Calculated properties

formula	symmetry	case	functional	remark	result
P42/nmc tetragonal Hf0.5Zr0.5O2, Cd on 6.25% of cation sites, compensating O vacancies on 3.12% of O sites	-	zero stress, one Hf15Zr15Cd2O62 special quasirandom structure (SQS)	LDA	the same calculation in r2SCAN+rVV10 missed its lab check; the tetragonal cell is distorted, and is tetragonal only on average	average clamped static dielectric constant 38.5; smallest eigenvalue of the static εr tensor at zero strain change 24.8; intermediate principal static dielectric constant at constant strain 30.7; largest principal static εr at constant strain 60.1
the reaction SiCl* + H* → HCl* + Si* on Mo(321)	-	-	harmonic transition-state theory on RPBE//rev-vdW-DF2	the barrier may be far too high, as the path may not begin at the reactant's lowest pose; probably too high; only an estimate, as no saddle converged	200 °C forward rate constant per site at unit coverages, log10(k/s⁻¹) -3.1; 300 °C forward rate constant per site at unit coverages, log10(k/s⁻¹) -0.1; 400 °C forward rate constant per site at unit coverages, log10(k/s⁻¹) 2.0; log10 of the backward rate constant in site⁻¹ s⁻¹ at 300 °C and unit coverages 13.1
Si(100)-(2×1) with one H on each dimer atom and adsorbed CH2F2	-	not dissociated, surface concentration 0.85E14 cm-2	r²SCAN+rVV10	-	Bader charge on the adsorbate (net, positive for electron loss) -0.03 e; VL shift upon adsorption -0.17 eV
Sr + Lu system (two neutral atoms in free space)	-	most stable electronic state found, E = 0 for the dissociated atoms	scalar-relativistic LDA	not checked against measurements	E_int at R = 0.35 Å 9147.6 eV; E_int at R = 0.4 Å 6249.6 eV; E_int at R = 0.45 Å 4404.9 eV; E_int at R = 0.5 Å 3155.7 eV; E_int at R = 0.6 Å 1646.8 eV; E_int at R = 0.7 Å 924.1 eV
CH2C(CH2)OH(a) → CH2C(CH)OH(a) + H(a) on the Ir(111) facet	-	-	RPBE//rev-vdW-DF2	-	energy barrier for the surface reaction from the adsorbed initial state 0.63 eV
gas-phase reaction Hf(CH3O)3Cp + Si(NH2)4 → Hf(CH3O)3(NH2) + Si(NH2)3(cyclo[CHCHCHCHCH])	-	second reactant: a molecular model of an amino group; surface modeled: silicon nitride	transition-state theory with Eckart tunneling on ωB97M-V//ωB97X-D3(BJ)	not checked against measurements; another of the model's groups binds in the highest saddle, which may lie too low	high-pressure-limit log₁₀(reaction efficiency per collision) at 100 °C -19.9; high-pressure-limit log₁₀(reaction efficiency per collision) at 200 °C -17.3; high-pressure-limit log₁₀(reaction efficiency per collision) at 300 °C -15.7; high-pressure-limit log₁₀(reaction efficiency per collision) at 400 °C -14.4
hydroxylated α-Al2O3(0001), with 15.3 bridging OH per nm²	-	O atom (in C12H27HfO3; bonded to C and Hf; accepting an H bond from O; O-C 1.42 Å, O-Hf 2.00 Å; one of 2 alike) of the adsorbed product of the step O-H* + Hf(OtBu)4 → O-Hf(OtBu)3* + tBuOH, coverage 0.73 per nm²	HSE06 ΔSCF on r²SCAN+rVV10 geometries	not checked against measurements; the product may have lower forms	core-level O 1s binding-energy shift (relative to O bonded to C and Hf in gaseous Hf(OtBu)4) -1.50 eV
amorphous In-Ga-Zn-O (In:Ga:Zn = 10:1:1)	-	In atom (bonded to 7 O; to 6 O without the defect; 3.61 Å from the defect) at interstitial H (charge +1; as a hydroxyl; nearest metals In at 2.6 Å, In at 2.7 Å, In at 2.8 Å, Ga at 3.0 Å and In at 3.2 Å)	HSE06 on r²SCAN geometries	such values missed their lab check, which had only other elements; a learned potential made the glass	¹¹⁵In C_Q 155 MHz
amorphous InGaZnO4 (cooled at 270 K/ps)	-	O atom (bonded to 1 In, 1 Ga and 2 Zn; 3.85 Å from the defect) at interstitial H (charge +1; as a hydroxyl; nearest metals Ga at 2.3 Å, Zn at 2.5 Å, Zn at 2.7 Å, In at 2.8 Å and In at 3.5 Å)	r²SCAN	not checked against measurements; a learned potential made the glass; includes a lasting rearrangement of the glass; without the cell's charged background, about 0.2 eV higher per unit of positive charge; with the core hole its sign may differ	O 1s BE shift (initial state only) vs. mean O BE of the defect-free film 0.35 eV; ΔEB(O 1s, initial state) with respect to the same site in the defect-free cell 0.09 eV
non-crystalline Ga2O3	-	O atom (bonded to 3 Ga at 1.80 to 2.02 Å), melt-quench model no. 3, without defects	r²SCAN	such values missed their lab check; a learned potential made the glass	oxygen-17 quadrupolar coupling C_Q 5.12 MHz; electric field gradient asymmetry parameter 0.51
Pd_5 cluster adsorbed on W(110)	-	non-reacted adsorption configuration	PBEsol	the same calculation in r2SCAN+rVV10 missed its lab check	energy of the heaped or upright form less the flat-lying form 1.86 eV
gaseous ZnMeI	-	name: iodo(methyl)zinc	ωB97X-D3(BJ)	-	stockholder (Hirshfeld) charge on Zn 0.46 e; Hirshfeld (stockholder) charge of the coordinated methyl group -0.19 e; stockholder (Hirshfeld) charge on I -0.26 e
the gas-phase dissociation SiMe2(NMe2)2⁺ → SiMe2(NMe2) + NMe2⁺	-	-	ωB97M-V//ωB97X-D3(BJ)	not checked against measurements; a ground state's spin is unsure; the ion is taken intact, though it has a lower isomer	ΔE_diss(0 K) 5.67 eV
zinc-blende InP	F-43m	vacancy of P, net spin 1 μB at charge 0 and 0 μB at charge -1	HISS	one charge is never the lowest (negative U); such values missed their lab check	Franck–Condon shift dFC in charge state 0, from the geometry of charge state -1 0.46 eV; S (q = 0, from the q = -1 geometry) 50; effective mode energy in charge state 0, one-dimensional 0/-1 configuration coordinate 9 meV; Franck–Condon shift dFC in charge state -1, from the geometry of charge state 0 0.53 eV; S (q = -1, from the q = 0 geometry) 42; effective mode energy in charge state -1, one-dimensional 0/-1 configuration coordinate 12 meV
CuAl2	I4/mcm, No. 140	substitutional-interstitial Ti-O pair (Ti on the Al site), θ phase structure, 96-site supercell, 3.96 Å apart, sharing no host neighbours, O beside 4 Al	r²SCAN	-	closest O-Al contact 1.89 Å
single Cl adatom on a freestanding 1T-HfSe2 monolayer	-	-	r²SCAN+rVV10	depends on the cell's size; one charge is never the lowest in HSE06 (negative U); such values missed their lab check	ε(+/0) − Ev -0.04 eV; donor ionization energy (+/0) 0.99 eV; defect level ε(+1/0) with respect to the vacuum level -5.94 eV
gaseous GaH(AsH3)	-	name: (arsine)hydridogallium	ωB97M-V without VV10//ωB97X-D3(BJ)	not checked against measurements	isotropic static electronic polarizability 11.9 Å³
Mg-doped layered hexagonal ZnO (16.7% of cation sites, layers held flat)	-	on a wurtzite-phase (0001) template at 0% epitaxial strain, single quasirandom Zn40Mg8O48 supercell	HSE06 on r²SCAN+rVV10 geometries	this method missed its lab check	calculated Eg (counting any defect levels) 3.3 eV
Pd at the coincidence-lattice interface between Cu(111) and Si-terminated 3C-SiC(111)	-	one solute per 0.72 nm² of interface, lattice-matched at 13:9 surface cells with a 13.9° twist, mismatch strain of -1.4% and -1.4% taken up by SiC	PBEsol	the same calculation in r2SCAN missed its lab check; an idealized interface, with no sites tried inside the SiC; the conductor would break within itself first	Rice-Wang ΔW_sep per solute, solute retained on the cleaved Cu surface (< 0 embrittling) 0.09 eV
C54 TiSi2	Fddd, No. 70	vacancy–tin defect pair (v_{Ti}–Sn_{Ti}), at the lowest point of the migration energy curve	PBEsol	a rival form or path lies close; not checked against measurements	Ω_rel 7.5 Å³
bare AlN(10-10)	-	surface Al atom (bonded to 3 N, and to C of the adsorbate; 0.1 Å above the adsorbate-free surface's top heavy atom; one of 2 alike) beside reacted GaMe3 (split into CH3Ga (on Al and N) and 2 × CH3 (on Al)), coverage 1.08 per nm²	r²SCAN ΔSCF on r²SCAN+rVV10 geometries	its lab check passed, but had no case like this; its calibration, in a metal, may not carry over; other products may be lower	Al 2p3/2 BE (vs. E_vac of the adsorbate-free surface, one-point calibration to experiment) 77.49 eV
amorphous In-Ga-O with In:Ga = 3:1	-	O atom (bonded to 4 In; 3.68 Å from the defect) at an O vacancy (charge 0; the missing O was bonded to 3 In; nearest metals In at 1.8 Å, In at 2.2 Å, In at 2.3 Å, In at 2.8 Å and Ga at 3.8 Å)	r²SCAN	such values missed their lab check; a learned potential made the glass	oxygen-17 quadrupolar coupling C_Q 3.08 MHz; electric field gradient asymmetry parameter 0.62
4H-SiC(000-1) with single-bilayer steps and hydrogen passivation everywhere but the reaction site	-	reaction SiH2(g) → SiH2* (addition to dangling bonds; the Si atom bridges the two sites) at two neighbouring atoms of a step's edge (bare Si and bare Si), in-plane supercell area 2.62 nm²	r²SCAN+rVV10	the saddle may be that of another motion	zero-point vibrational energy (ZPVE) correction to the barrier height, measured from the adsorbed state -0.01 eV
B3-type GaN with cation-site occupancies of 8.33% Zn and 8.33% Si	-	zero stress, one Ga40Zn4Si4N48 special quasirandom structure (SQS)	r²SCAN+rVV10	-	effective coordination number (ECN) of Ga 4.0; mean bond length around Ga 1.940 Å; effective coordination number (ECN) of Si 3.9; mean bond length around Si 1.773 Å; effective coordination number (ECN) of Zn 4.0; mean bond length around Zn 2.009 Å
pristine (100) surface of TiN	-	reaction InMe3 → InMe2* + Me* (InMe3 = trimethylindium), 10 Pa gas pressure, 1.16 nm² cell	transition-state theory on optB88-vdW//r²SCAN+rVV10	r2SCAN+rVV10 missed its lab check on sticking probabilities; a structure isn't fully relaxed	Arrhenius activation energy for reaction from the adsorbed state (250 °C) 0.58 eV; log10 of the surface reaction rate constant relative to the adsorbed state, k in s⁻¹, T = 250 °C 7.4; log10 of the rate constant of the reverse reaction in s⁻¹ at 250 °C 9.4; log₁₀ of the forward reaction rate per surface site (s⁻¹) at 250 °C, back reaction ignored 4.2
(Sc, Sb) co-doped TiO2 in the α-PbO2 structure (1 Sc and 1 Sb on Ti sites per 8 f.u.)	-	lowest in energy of the arrangements tried, cell shape and volume relaxed	PBEsol	the same calculation in r2SCAN+rVV10 missed its lab check; these methods wrongly put other TiO2 phases below rutile; the α-PbO2-type cell's phonons weren't tested	relative energy (rutile = 0) -17.0 meV per formula unit
a single Ru adatom on one layer of pseudomorphic Mo on Ta(110)	-	-	PBEsol	the same calculation in r2SCAN+rVV10 missed its lab check on metal adatoms; the added element's arrangement is assumed	adatom adsorption energy E_ads (gas-phase atom as zero, negative if bound) -7.061 eV
NiAl	Pm-3m	in shear on (112) along [-1-11], other stresses relaxed	RPBE	not checked against measurements	critical engineering shear strain at the stress peak 38.5 %
CoSi2	-	open [11-2] step on the (111) surface, fluorite structure, unreconstructed, terrace ending in a whole Si-Co-Si layer, one layer high, from the vicinal (153) surface with terraces 5.6 Å wide, second lowest-energy edge termination in PBEsol at midway chemical potentials, whose least coordinated atom is Si with 5 neighbours, stoichiometric, for the Si atom with 5 neighbours within 2.76 Å	PBEsol	-	z − z_bulk (z along the outward normal of the vicinal surface) -0.12 Å; mean bond strain with respect to the bulk crystal -2.5 %
gas-phase reaction [Al(iBu)3]2 → 2 Al(iBu)3	-	-	a collision-limit estimate on ωB97M-V//PBE0-D3(BJ)	not checked against measurements	maximum possible log10 k∞ at 200 °C, k∞ in s⁻¹ 12.8
GaP	-	tungsten on the gallium site (W_{Ga}), total spin moment of 1 μB in the 0 charge state and 0 μB in the -1 charge state	r²SCAN	such values missed their lab check	FWHM at 0 K of the luminescence from electron capture by a centre of charge 0 0.12 eV; FWHM at 0 K of the luminescence from hole capture by a centre of charge -1 0.12 eV
gas-phase reaction Hf(CH3)2Cp2 + B(OH)(OSiH3)2 → Hf(OB(OSiH3)2)(CH3)2Cp + CpH	-	second reactant: a molecular model of boron's hydroxyl; surface modeled: silica	PBE0-D3(BJ)//ωB97X-D3(BJ)	not checked against measurements; part of the path wasn't followed, so the barrier may be higher	H(TS) − H(separated reactants) at 298 K on the singlet (S = 0) surface 74.1 kJ/mol